[r2SCAN+D4] α-LiH2N in I-4, (110) plane strained biaxially by -4.5%: static dielectric constant = 6.2